Calculated properties

## diamond cubic Si (Fd-3m), Sb–Au defect pair (Sb_Si–Au_Si), charge 0, spin 1, about C3v symmetry, nucleus: Sb with 3 Si at 2.52 to 2.53 Å and 1 Au at 2.62 Å, part of the defect, 2.62 Å from the atom with the most spin
PBEsol on HSE06 geometries results
remark: the ground state is unsure
quadrupole coupling eQVzz/h of ¹²¹Sb: 255 MHz
net spin on the atom (in its Voronoi cell): 0.020 electrons